Computed values

r2SCAN meta-GGA gives the (001) tetragonal PZT 75/25 surface (I4mm, No. 107) (remark: may be polar) an E_surf of 2.0 J/m². r²SCAN+rVV10 gives the (100) monoclinic HgAg2GeTe2Se2 surface (C2, No. 5) an E_surf of 0.3 J/m². r2SCAN meta-GGA predicts that the (021) surface of Ni9GaB8 (Cmcm) (no spin) has an E_surf of 2.0 J/m². r²SCAN+rVV10 gives the (010) surface of Zn3Se2S (Cc) an E_surf of 0.6 J/m².